gaseous YOBr (name: bromooxoyttrium) was studied in binary-encounter-Bethe (BEB) theory on Hartree-Fock orbitals with an ωB97M-V threshold (remark: not checked against measurements; Hartree-Fock's electronic state may differ from DFT's), where its Maxwellian EII rate coefficient at kT_e = 2 eV equals 4.7e-16 m³/s, its Maxwellian EII rate coefficient at kT_e = 3 eV equals 3.5e-15 m³/s, its Maxwellian EII rate coefficient at kT_e = 5 eV equals 2e-14 m³/s and its Maxwellian EII rate coefficient at kT_e = 10 eV equals 8.7e-14 m³/s.
Within ωB97M-V/SMD//B3LYP-D4 with no outer waters, the aqueous [Ni(C$_6$H$_8$N$_3$O$_2$)(H$_2$O)$_3$]⁺ ion (octahedral, triplet, ligand bound by 1 amine N, 1 carboxyl O and 1 ring N, protonated at ring N; ligand, in any protonation state: L-histidinate) is found to have an IAO partial charge of Ni of 1.35 e, an intrinsic atomic orbital charge on the L-histidinate ligand of -0.60 e, an average IAO charge per water ligand of 0.08 e, an IAO charge on the most positive H of 0.431 e and a spin population ρ$_s$(Ni) of 1.74.
Within HSE06 on r²SCAN+rVV10 geometries, a free-standing (011) slab of nonpolar orthorhombic (Pbcn) ZrO$_2$ with 5 cation layers (Miller indices referred to a 5.0 × 5.6 × 5.2 Å cell, clean surface) (remark: not checked against measurements; the Pbcn crystal isn't quite a minimum; it may have no barrier to the lower form; only metastable; the k-mesh can miss a band edge) is found to have an energy from the valence band maximum to the vacuum level (average of both surfaces) of 7.33 eV, an E$_{ea}$ averaged over the two sides of 1.74 eV and a calculated bandgap (counting any surface states) of 5.59 eV.
Within r²SCAN+rVV10, CH$_3$ adsorbed on the fluorinated α-Al$_2$O$_3$(0001) surface with a bridging F density of 15.3 nm⁻² (adsorbed without dissociation, 0.73/nm²) is found to have an E$_{def}$(surface) of 0.00 eV, an E(adsorbate in adsorbed geometry) − E(relaxed free adsorbate) of 0.00 eV, an interaction energy (E$_{int}$) of the distorted fragments, adsorbate and surface of -0.11 eV, a nonlocal dispersion component of E$_{ads}$ of -0.08 eV, a ΔZPE of adsorption of 0.03 eV and a largest harmonic wavenumber of the adsorbed species of 3288 1/cm.
Within PBEsol, polar orthorhombic (Pca21) Hf$_{0.5}$Zr$_{0.5}$O$_2$ with Gd on 12.5% of the cation sites and Nb on 12.5% of the cation sites (zero external stress, single Hf$_{12}$Zr$_{12}$Gd$_4$Nb$_4$O$_{64}$ SQS cell, lowest-lying free (unconstrained) switching path found, 32-f.u. cell) (remark: not checked against measurements) is found to have an energy barrier to polarisation reversal, ΔE$_b$ of 16.5 meV per formula unit.
solid W(C5H12N2S)(CO)5 (C5H12N2S has SMILES CN(C)C(=S)N(C)C) (molecular crystal, space group P21/c, 4 formula units per primitive cell) was studied in rev-vdW-DF2, where its D$_{calc}$ equals 2.162 g/cm^3, its unit cell dimension along the unique axis equals 10.615 Å and its frequency of the lowest optical mode at the Γ point equals 21 1/cm.
Within harmonic transition-state theory on RPBE//rev-vdW-DF2, the reaction Pt(CH3)(cod)* → Pt(cod)* + CH3* on Si-terminated PtSi(011) (axes b < a < c) (cod: 1,5-cyclooctadiene) is found to have a log10 of the rate constant of the forward reaction in s⁻¹ at 200 °C of 8.2, a log10 of the rate constant of the forward reaction in s⁻¹ at 300 °C of 8.9, a log10 of the rate constant of the forward reaction in s⁻¹ at 400 °C of 9.4 and a log10 of the reverse rate constant in s⁻¹ at 300 °C, per site at unit coverages of -7.6.
Within LDA, wurtzite AlN alloyed with Mg and Hf at 16.7% and 16.7% of the cation sites, respectively (zero stress, one Al$_{32}$Mg$_8$Hf$_8$N$_{48}$ special quasirandom structure (SQS), single-domain) (remark: not checked against measurements) is found to have a stiffness tensor element c$_{11}$ of 306 GPa, a stiffness tensor element c$_{12}$ of 144 GPa, a stiffness tensor element c$_{13}$ of 127 GPa, a stiffness tensor element c$_{33}$ of 216 GPa and a stiffness tensor element c$_{44}$ of 96 GPa.
the aqueous conversion of [Cu(C6H5N3)(H2O)2]⁺ (distorted T-shaped, singlet, ligand bound by 1 ring N, protonated at ring N) to [Cu(C6H5N3)(H2O)3]⁺ (tetrahedral, singlet, ligand bound by 1 ring N, protonated at ring N) (balanced by liquid water; ligand, in any protonation state: benzotriazole) was studied in ωB97M-V/SMD//B3LYP-D4 with no outer waters (remark: not checked against measurements), where its standard Gibbs energy change (ΔG°, 25 °C) equals 8.5 kJ mol⁻¹.
Within ωB97M-V/SMD//B3LYP-D4, the breaking of the Si–N bond by an aqueous F⁻ ion in a Si(OSiH$_3$)$_3$-NHSiH$_3$ cluster representing silicon oxynitride (3 additional explicit water molecules, 1 M etchant, associative mechanism) (remark: this method missed its lab check) is found to have a ΔG(INT3, adduct) vs. separated reactants at 25 °C of 23.4 kJ mol⁻¹, a free energy of the Si–N bond-breaking transition state TS4 relative to the isolated reactants at 25 °C of 32.4 kJ mol⁻¹ and a Gibbs free energy of the product complex relative to the separated reactants at 25 °C of 1.2 kJ mol⁻¹.
the fcc Ir(111) / 3.5 Si atoms per nm² / fcc Ir(111) junction (listed from the bottom up, close-packed rows parallel, the two leads aligned) was studied in r2SCAN (remark: this method missed its lab check; an idealized interface; the parted faces rebuild), where its W$_{sep}$ (weakest cleavage plane) equals 4.58 J/m².
Within r2SCAN, S on the Si site at the (114)[1$\bar{1}$0] symmetric tilt grain boundary in C11b MoSi$_2$ (A = 0.81 nm² per solute) (remark: not checked against measurements) is found to have an impurity segregation energy at the most favourable site with respect to a substitutional lattice site in bulk MoSi$_2$ (negative = exothermic) of -1.34 eV.
Within harmonic transition-state theory on r²SCAN+rVV10//rev-vdW-DF2, *SiCl$_3$N(C(CH$_3$)(NCH$_3$))(CH$_3$) dissociation to *Me-amd + *SiCl$_3$ on the Ni termination of δ-Ni$_2$Si(100) (unit cell with b < a < c) (Me-amd: N,N'-dimethylacetamidinate) (remark: the same calculation in rev-vdW-DF2 missed its lab check on barriers; DFT didn't follow the whole path; further bonds break past the saddle) is found to have a log10 of the reverse rate constant in s⁻¹ at 300 °C, per site at unit coverages of -1.5 and a log10 of the probability of reaction per surface impingement from the gas at 300 °C of 0.0.
Within r2SCAN, the N-terminated rock-salt TiN(111) / bcc Mo(110) junction (lowest layer listed first, 9 and 10 surface cells matched, strain within 0.7%, close-packed rows parallel) (remark: an idealized interface) is found to have an interlayer spacing (between the lower TiN and the upper Mo) of 1.24 Å, a shortest distance from N atoms in the lower TiN to atoms of the upper Mo slab of 2.07 Å and a shortest distance from Ti atoms in the lower TiN to atoms of the upper Mo slab of 2.92 Å.
F$_{\mathrm{i}}$ migration in TiAlN$_2$ (I4$_1$/amd) (at rest F takes a site of N and pushes that atom out, at the highest saddle for diffusion in three dimensions, F next to 1 Al and 1 Ti and 2 N) was studied in r2SCAN, where its q$_{Bader}$(F) equals -0.87 e and its fluorine atomic volume V from Bader partitioning equals 7.6 Å^3.
Sn(NMe2)4 adsorbed on hydroxylated monoclinic HfO2(-111), with 2.3 terminal OH and 2.3 bridging OH per nm² (adsorbed without dissociation, 0.76/nm²) was studied in HSE06-D3//r²SCAN+rVV10 (remark: not checked against measurements; at best metastable, as a reacted form is lower in r2SCAN+rVV10), where its ΔE$_{ads}$ (negative means binding) equals -2.33 eV.
Within r²SCAN molecular dynamics, the recoil ejection of SiF from the surface of rearranged configuration of F- and NH-bearing amorphous Si$_3$N$_4$ (single 16.52 eV recoil event, entire SiF fragment knocked perpendicularly away from the surface, initially held by 3 Si–N bonds with its Si atom 1.49 Å lower than the highest atom, lateral cell area 1.16 nm², 0 K) (remark: a learned potential made the glass) is found to have a maximum substrate atom displacement at the moment of SiF escape of 0.77 Å.
Triisobutylaluminium adsorbed on bare Mo(110) (1.54 nm² cell) was studied in RPBE//r²SCAN+rVV10 (remark: not checked against measurements), where its E$_{ads}$ of the molecule (negative = bound) equals -0.06 eV.
an isolated pair of neutral Pd and Os atoms (lowest electronic state found, classical scattering by the repulsive part of the potential, by centre-of-mass energy) was studied in scalar-relativistic r²SCAN (remark: not checked against measurements), where its diffusion cross section at 100 eV equals 4.97 Å², its diffusion cross section at 300 eV equals 3.35 Å², its diffusion cross section at 1000 eV equals 2.01 Å² and its diffusion cross section at 3000 eV equals 1.14 Å².
Within r²SCAN+rVV10, a tetragonal P4mm BaTiO$_3$(001) slab between two Ir-terminated IrAl(001) contacts held at the same potential (16 cation planes thick, ending in TiO2 below and BaO above, CsCl-type IrAl strained to fit the film, abrupt single-domain model, polarized away from the top interface, planes counted from the interface that the polarization points away from) (remark: not checked against measurements; the electrode is strained by up to 6.2%) is found to have a layer-resolved out-of-plane cation–anion polar shift (cation layer 13) of 0.10 Å, a layer-resolved out-of-plane cation–anion polar shift (cation layer 14) of 0.11 Å, a layer-resolved out-of-plane cation–anion polar shift (cation layer 15) of 0.07 Å and a layer-resolved out-of-plane cation–anion polar shift (cation layer 16) of 0.14 Å.
the (010) 180° DW in polar Pca21-phase Hf$_{0.375}$Zr$_{0.625}$O$_2$ (inverted tetragonal order, polar layers lined up across the wall, wall region of Pbca type, single disorder realization, 168 sites) was studied in LDA on r²SCAN+rVV10 geometries (remark: not checked against measurements), where its domain wall energy equals -30 mJ/m² and its mean barrier for the wall to move one step, held flat (with oxygen staying in its cation tetrahedron) equals 541 mJ/m².
a reaction intermediate of MoO$_2$F$_2$ + AlI$_3$ → MoO$_2$FI + AlFI$_2$ (ligand exchange, gas phase) (singlet spin state, old bonds retained alongside the new) was studied in ωB97X-D3(BJ), where its entropy with respect to the infinitely separated reactants (298 K, 1 bar) equals -163.8 J/(mol K) and its net Hirshfeld charge on the first reactant moiety equals -0.09 e.
Within rev-vdW-DF2 on r²SCAN+rVV10 geometries, Au (single atom) / free-standing pristine 1L 1T-ZrS$_2$ (remark: the same calculation in r2SCAN+rVV10 missed its lab check; may not be converged) is found to have an E$_b$ at the lowest-energy site, relative to the free atom (positive = bound) of 1.54 eV and a saddle-point energy for permeation relative to the free atom of 0.51 eV.
Within optB88-vdW//rev-vdW-DF2, a (0 1 1)-oriented surface of ZrSi$_2$ (zirconium disilicide) (Cmcm) (outer planes as cut: Si2/Zr/Si/Si at depths of 0.0/0.5/0.7/1.1 Å, axes: 3.7 × 14.8 × 3.7 Å) (remark: not checked against measurements; the surface reconstructs far from this termination) is found to have a WF of 4.61 eV. Experiment gives ZrSi2 (Cmcm) a work function of 3.95 eV.